Calculated properties

Task: estimate the DFT-r2SCAN result for RhTi<sub>3</sub> (space group Immm).
Answer: largest spin moment within a sphere 0.24 μB